First-principles data

crystal  symmetry  system  theory  remark  result
orthorhombic NiBi3  Pnma, orthorhombic  r²SCAN geometry, b < a < c setting  r2SCAN with spin–orbit coupling + Boltzmann transport with a constant relaxation time  the same calculation in r2SCAN missed its lab check on Hall coefficients for a constant mean free path; without dispersion, so weakly bound layers or chains may lie too far apart; a component's sign depends on the scattering that is assumed; so anisotropic that a polycrystal's value can lie far from the mean  ordinary weak-field Hall coefficient at 295 K (negative if electron-like) (field along a) 2.30 ×10⁻¹⁰ m³/C; ordinary weak-field Hall coefficient at 295 K (negative if electron-like) (field along b) -17.5 ×10⁻¹⁰ m³/C; ordinary weak-field Hall coefficient at 295 K (negative if electron-like) (field along c) 4.56 ×10⁻¹⁰ m³/C; ordinary weak-field Hall coefficient at 295 K (negative if electron-like) (averaged over directions) -3.54 ×10⁻¹⁰ m³/C
second transition state in the aqueous cleavage of the In-O bond of In(OH)2(H2O)-OGa(OH)2(H2O) (a cluster model of an oxide of In, Ga, Zn or Sn, such as IGZO or ITO) by HF  -  3 further explicit waters, etchant at 1 mol/L, a path on which the metal first binds the new group; at this point: In-O breaks  B3LYP-D4/C-PCM  -  In-O distance (bond to the leaving group) 3.039 Å; magnitude of the imaginary frequency 127 cm-1